DFT results

At the DFT (PBEsol) level, Sn3CeO8 (space group Pm-3m, #221) (remark: doubtful: the cell and its end members may not have kept one structure) shows an energy of mixing from CeO2 and SnO2 in the Fm-3m structure of 97.47 meV/atom.